Computed values

Calculations on Sc4O (I4_1/amd, tetragonal) with r2SCAN+rVV10 yield a modulus of elasticity in shear of 38 GPa and a Young's modulus of 98 GPa.
Calculations on Ca3GaAs3 (Pnma, orthorhombic) with DFT (r2SCAN) yield a modulus of elasticity in shear of 32 GPa and a Young's modulus of 80 GPa.
Calculations on Li2Pt2Sn (P-1, triclinic) with r2SCAN+rVV10 yield a modulus of elasticity in shear of 41 GPa and a Young's modulus of 109 GPa.
Calculations on ordered Sc2Te0.5S2.5 (C2/m, monoclinic) with DFT (r2SCAN) yield a modulus of elasticity in shear of 32 GPa and a Young's modulus of 79 GPa.
Calculations on HgCr2O4 (Fd-3m) with r2SCAN+U yield a modulus of elasticity in shear of 52 GPa and a Young's modulus of 141 GPa.
With r2SCAN+rVV10, we obtain for ZrCoP (Pnma, orthorhombic) a modulus of elasticity in shear of 127 GPa and a Young's modulus of 317 GPa.
Calculations on IrAuIn4 (P4/mmm, tetragonal) with DFT (r2SCAN) yield a modulus of elasticity in shear of 29 GPa and a Young's modulus of 79 GPa.
Calculations on ZrRhCu (Cmcm, orthorhombic) with DFT (r2SCAN) yield a modulus of elasticity in shear of 53 GPa and a Young's modulus of 144 GPa.